8H-ZnS, -1.2% (10-10) biaxial strain | MACE-MPA-0 (machine-learned potential) | strain energy 2.258 meV atom⁻¹ | average in-plane stress (σxx + σyy)/2 (tensile > 0) -1.500 GPa